compound & symmetry & functional & electron effective mass [m_0] \\
\hline
MgZnMo$_2$N$_4$ & P$\bar{3}$m1, trigonal & DFT-r2SCAN & 0.75 \\
LiBiW$_2$O$_8$ & P2/c, monoclinic & DFT-r2SCAN & 1.90 \\
K$_3$CuPd$_2$F$_9$ & C2/m, monoclinic & DFT-r2SCAN & 2.80 \\
YMgTiS4 & Imma & DFT-r2SCAN & 0.79 \\
Sr2NdTaO6 & P21/c & DFT-r2SCAN & 0.82 \\
Ag$_4$P$_3$Se$_4$ & P$\bar{1}$, triclinic & DFT-r2SCAN & 0.49 \\
BaIn2Se2S2 & Cccm & r²SCAN+rVV10 & 0.30 \\
Ba3Zr2S7 & I4/mmm & r²SCAN+rVV10 & 0.30 \\